Simulation summary

PBEsol gives Si: the Si(001) surface with 2 O and 4 H added, and 2 Si removed, structure a87f78 an energy from the start of -5.12 eV.